DFT results

crystal & space group & case & functional & result \\
\hline
NaNb2O4(AsO4) & P2_1/c & (001) slab & r2SCAN & surface energy 0.85 J/m2 \\
Mn5Fe & Cmmm & - & r2SCAN & density 6.77 g/cm³; energy above competing phases 35 meV/atom; cohesive energy 3.43 eV/atom; states at Fermi level 0.50 per eV per atom \\